{"formula": "baddeleyite-type hafnium dioxide", "case": "defect pair of Nb incorporated on the Hf sublattice and Sc incorporated on the Hf sublattice, lowest-energy configuration for each charge state", "xc": "HSE06", "remark": "the supercell may bias an open shell's anisotropy; not checked against measurements", "linear strain dependence of the formation energy under in-plane biaxial tension on (001), defect charge +1, Fermi level pinned at the valence band edge [meV/%]": 77, "slope of defect formation energy vs. tensile strain, uniaxial stress along [100], charge +1, Fermi level at the valence band edge [meV/%]": 24}
{"formula": "low-cristobalite SiO2 (101) facet terminated by single silanols at 4.9/nm²", "case": "C atom (in C6H17HfN2S; bonded to 2 H, N and C; one of 2 alike) of the adsorbed product of the step O-Hf(NEtMe)3* + H2S → O-Hf(NEtMe)2(SH)* + HNEtMe (earlier: Hf(NEtMe)4 binds at O-H and loses NEtMe as HNEtMe), adsorption density 0.61 nm⁻²", "xc": "r²SCAN on r²SCAN+rVV10 geometries", "remark": "the product may have lower forms", "Bader charge on C in the ground state [e]": 0.39, "Bader charge on core-ionised C, counting the hole's positive charge [e]": -0.73, "extra electrons in the adsorbate's Bader volumes with the core hole relative to the ground state (overestimate of charge transfer)": 0.07}